Computed values

Q: What does HSE06-D3(BJ)//r2SCAN+rVV10 give for the reaction SiH2Cl2(g) → SiHCl2* + H* (dissociative adsorption) at the two atoms of one dimer (bare Si and bare Si) on bare Si(001)-(2×1) surface, biaxial strain +1.5% (2.44 nm² cell) (remark: not checked against measurements)?
A: The adsorption energy before reaction, E(adsorbed) − E(separated) is -0.52 eV and the E(product) − E(separated reactants) is -2.52 eV.

Task: estimate the ωB97M-V//r2SCAN+rVV10 result for the reaction La-O-H* + HfCl4 → La-O-HfCl3* + HCl (next cycle's ligand exchange; following O-H* + LaCp3 → O-La(C5H5)2* + CpH and then O-La(C5H5)2* + H2O → O-La(C5H5)(OH)* + CpH and then O-La(C5H5)(OH)* + H2O → O-La(OH)2* + CpH; the grafted La is bonded to two O and two OH of the surface) on SiO2(101) surface (α-cristobalite) bearing 4.9 OH/nm² as single silanols (1.63 nm² cell) (remark: not checked against measurements; the reference surface relaxed to a lower form).
Answer: adsorption energy before reaction, E(adsorbed) − E(separated) -2.76 eV and reaction energy from separated reactants to separated products, best site found -0.77 eV